compound & space group & method & mean bond length at the Ni site for 2-fold coordination [Å] \\
\hline
Y$_4$Co$_2$NiGa & Pmm2, #25 & PBEsol & 2.406 \\